Calculated properties

Sc3MgO (space group Cm) by r²SCAN -> nearest neighbours (Sc–O) 2.15 Å, nearest neighbours (Mg–O) 2.46 Å, nearest neighbours (Sc–Mg) 3.04 Å
CaBiCuS3 (space group P21/m) by r2SCAN shifted to the HSE06 gap -> refractive index at 589 nm (at 18° from a) 3.01, refractive index at 589 nm (along b) 3.05, refractive index at 589 nm (at 29° from c) 3.18
Ba2IrS (space group P21/m) by r2SCAN+rVV10 -> states at Fermi level with spin-orbit coupling 0.24 per eV per atom
Ca2Pt6Ge3 (space group P-62m) by r²SCAN -> field gradient Vzz (Ca) 2.15 ×10²¹ V/m², field gradient's asymmetry (Ca) 0.00, quadrupole coupling size (Ca) 2.12 MHz, highest NQR line (Ca) 0.454 MHz, field gradient Vzz (Ge) 9.08 ×10²¹ V/m², field gradient's asymmetry (Ge) 0.70
Y2Th (space group R-3m) by r²SCAN -> wavelength (dip in reflectance) 700 nm, reflectance (dip in reflectance) 60 %
Ca2Pt4AgGa3 (space group P-4m2) by r²SCAN -> volume 18.9 Å³ per atom
Hf2FeCoIr2Al2 (space group P-4m2) by r²SCAN -> log moment slope with log volume 1.15, hydrostatic bulk modulus 207 GPa
TlAgBeF4 (space group P21/m) by HSE06 -> theoretical band gap 4.28 eV